Calculated properties

DFT (PBEsol) run on Ti6C3N2 (C2/m), (110) surface, 4.3 Å film finished: density of states within about 0.2 eV of the Fermi level = 0.629 states/eV per atom
DFT (PBEsol) run on Mg2Au9 (C2/m), (001) surface, 6.2 Å film finished: work function = 5.02 eV
GFN1-xTB (tight binding) run on ST12 Ge, Te at a substitutional site (site 2 of 2), x_Te = 4.17% finished: computed gap between filled and empty levels = 0.024 eV
mBEEF run on MgHg3Zn2S6 (Cm), Se substituting for S (next to 2 Hg and 2 Zn), 1 in 18 (remark: doubtful: it includes the strain energy of another functional's geometry) finished: substitution energy = 0.13 eV
PET-OMat-S (machine-learned potential) run on Ta-Co compound TaCo2 (Fd-3m), Ta-site Pd, sublattice concentration 1/8 finished: substitution energy = 0.08 eV
r²SCAN+D3(BJ) run on Pt3TeSe5 (R3) finished: density of states within about 0.2 eV of the Fermi level = 0.204 states/eV per atom
mBEEF run on Rb2AgRhCl6 (rubidium silver rhodium chloride), (10-10) slab, ~12 Å thick, indexed on the ordered crystal's axes, outermost Rb replaced by Cs finished: electron affinity = 3.25 eV
HSE06 hybrid DFT run on SrCa4Au2, (001) film, about 8 Å thick (on the ordered crystal's own axes) finished: computed band gap = 0.00 eV